DFT results

the reaction Ni(Me-amd)* → Ni(CH3NC(CH3)NCH2)* + H* on Ni-terminated δ-Ni2Si(100) (axes b < a < c) (Me-amd: N,N'-dimethylacetamidinate) was studied in optB88-vdW//rev-vdW-DF2 (remark: this method puts whole depositions too far uphill), where its reaction energy (each species adsorbed separately) equals 0.38 eV.
The etch step Cl2(g) → Cl (on 1 Al and 1 N) + Cl (on 1 Al) (Cl2 breaking its Cl-Cl bond) on clean AlN(101̄0) surface (surface area of 0.93 nm² per cell) was studied in r2SCAN+rVV10, where its zero-point correction to the adsorption energy before reaction equals 0.03 eV and its zero-point correction to the reaction energy (from the separated reactants to the product) equals 0.03 eV.
Within DD-RSH-CAM, interstitial Li in cubic BAs in F-43m (remark: a lower state may be missing; this method missed its lab check) is found to have a highest stable charge of 1 e and a lowest stable charge of 0.00 e.
Within r²SCAN, an In atom (bonded to 6 O at 2.11 to 2.34 Å) in amorphous mixed oxide of indium, gallium and zinc in the atomic proportions 4:2:3 (defect-free quenched configuration #4) (remark: such values missed their lab check, which had only other elements; a learned potential made the glass) is found to have a quadrupole coupling C_Q of ¹¹⁵In of 93 MHz and a field-gradient asymmetry η of 0.54.
S on Ge's site in zinc-blende GeSi in F-43m was studied in r²SCAN, where its unpaired electrons (charge +2) equals 0.0, its unpaired electrons (charge +1) equals 1, its unpaired electrons (charge 0) equals 0.0 and its local moment on the S atom (charge +1, in its PAW sphere) equals 0.08 μB.
Within r²SCAN, a Zn atom (bonded to 4 O; 3.71 Å from the defect) at an O vacancy holding two H (charge +2; as one H on metal and a hydroxyl; the missing O was bonded to 3 In and 1 Ga; nearest metals In at 2.1 Å, In at 2.2 Å, Ga at 2.3 Å, In at 2.4 Å and Ga at 3.4 Å) in amorphous InGaZnO4 (remark: such values missed their lab check; a learned potential made the glass) is found to have a quadrupole coupling C_Q of ⁶⁷Zn of 16.5 MHz and a field-gradient asymmetry η of 0.42.
Within r2SCAN+rVV10, the ligand transfer F* + SiCl2(CH3)2 → Cl* + SiFCl(CH3)2, which hands Cl to the added Al atom (originally bonded to 5 F) on α-AlF₃(011̄2) plus one AlF₃ unit (surface area of 1.92 nm² per cell) (remark: not checked against measurements) is found to have an adsorption energy before reaction (negative if bound) of -0.96 eV, a reaction energy (from the separated reactants to the separated products) of -0.16 eV, a reaction energy (from the separated reactants to the adsorbed products, before desorption) of -1.56 eV and a desorption energy of the gaseous product of 1.40 eV.
the uncharged aqueous species [ZrF₄(H₂O)₄] (triangular dodecahedron, spin multiplicity 1) was studied in B3LYP-D4/C-PCM with no outer waters, where its O-H bond length of the most positive H equals 0.971 Å, its zero-point energy equals 279.5 kJ/mol and its coordination number of Zr equals 8.
a neutral Sb atom interacting with a second neutral Sb atom in vacuum (energy: CM frame, scattering: classical, potential: repulsive part, state: lowest found) was studied in scalar-relativistic r2SCAN (remark: not checked against measurements), where its momentum-transfer cross section (at 100 eV) equals 5.67 Å², its momentum-transfer cross section (at 300 eV) equals 3.68 Å², its momentum-transfer cross section (at 1000 eV) equals 2.10 Å² and its momentum-transfer cross section (at 3000 eV) equals 1.13 Å².
CF on unpassivated CoSi₂(111), Si-Co-Si trilayer-terminated (non-dissociative adsorption, θ = 0.91 nm⁻²) was studied in RPBE (remark: at best metastable, as a reacted form is lower in r2SCAN+rVV10; a bond of the surface opens), where its shortest bond from adsorbate C to surface Si equals 2.00 Å.
CHCCHC adsorbed on the Ru(0001) surface was studied in RPBE//rev-vdW-DF2 (remark: the same calculation in rev-vdW-DF2 missed its lab check), where its formation energy (against CH4(g) and H2(g)) equals 5.13 eV.
Within transition-state theory on optB88-vdW//r2SCAN+rVV10, the reaction MoCp2H2 → C10H11Mo* + H* (by C-H scission; MoCp2H2 = bis(cyclopentadienyl)dihydridomolybdenum) on bare Co(0001) (0.84 nm² cell, gas at 10 Pa) (remark: r2SCAN+rVV10 missed its lab check on sticking probabilities; a higher saddle may lie on the way; crowded by its periodic images; the adsorbed molecule has a nearly broken bond; with estimated vibrations) is found to have a log10 of the rate constant of the reaction from the adsorbed state in s⁻¹ (250 °C) of 8.3.